First-principles data

Formula & Case & Theory & Remark & Result \\
\hline
SiF3-SiF3/OH⁻ etch reaction (silicon cluster model, Si-Si bond breaking, aqueous) & 3 further explicit waters, etchant at 1 mol/L, associative path & ωB97M-V/SMD//B3LYP-D4 & this method missed its lab check & electronic energy of the fourth transition state relative to the separated reactants (Si-O forms and 2 H transfers) -168.3 kJ/mol; relative electronic energy of the product complex (separated reactants set to zero) -298.2 kJ/mol \\
H3PO4-assisted aqueous Si–N bond hydrolysis at SiF2-NH in the cyclic silicon nitride cluster model SiF2NH(SiH2NH)2 & 3 further explicit waters, etchant at 1 mol/L, associative path & ωB97M-V/SMD//B3LYP-D4 & this method missed its lab check & electronic energy of transition state 4 (2 H transfers) vs. separated reactants -62.4 kJ/mol; ΔE_el for separated reactants → Int4 (adduct) -126.1 kJ/mol; electronic energy of the fifth transition state relative to the separated reactants (Si-O breaks and 3 H transfers) -51.6 kJ/mol; relative electronic energy of adduct IM5 (separated reactants as zero) -67.4 kJ/mol; electronic energy of the sixth transition state relative to the separated reactants (H transfer) -50.2 kJ/mol; electronic energy of the sixth intermediate relative to the separated reactants (adduct) -70.1 kJ/mol \\